Calculated properties

We ran DD-PBE0 on r2SCAN+rVV10 geometries on rutile TiO2 ((111) film strained 25% of the way to the lattice of RuO2, space group C2/m) (remark: not checked against measurements; its symmetry isn't settled) and found that its calculated band gap is 3.01 eV.

We ran ωB97X-D3(BJ) on gaseous PdCl2(PMe3) (name: dichloro(trimethylphosphine)palladium) and found that its shortest Pd-Cl distance (center to ligand) is 2.253 Å, its longest Pd-Cl distance (center to ligand) is 2.268 Å, its Pd-P distance is 2.156 Å, its Cl-Pd-Cl angle is 175 degrees, its smallest Cl-Pd-P angle is 88 degrees and its largest Cl-Pd-P angle is 96 degrees.

When the Ar–Ag pair (neutral atoms, isolated) (b = 0 trajectory on the lowest electronic state found, as a function of relative translational energy) is calculated with scalar-relativistic Hartree-Fock (remark: not checked against measurements), the distance of closest approach (at 1000 eV) is 0.578 Å and the distance of closest approach (at 3000 eV) is 0.3927 Å.

We ran r2SCAN+rVV10 on HfO2 (polar orthorhombic, Pca2_1) co-doped with Y on 12.5% and Ce on 6.25% of cation sites, with charge-compensating vacancies on 3.12% of the O sublattice (fully relaxed, one Hf26Y4Ce2O62 special quasirandom structure (SQS), single-domain, x_1 along the long axis and x_3 along P, with P referenced to fluorite) (remark: not checked against measurements; the polar phase is strongly distorted) and found that its elastic constant C11 is 364 GPa, its elastic constant C22 is 411 GPa, its elastic constant C33 is 401 GPa, its elastic constant C23 is 138 GPa, its elastic constant C13 is 116 GPa and its elastic constant C12 is 136 GPa.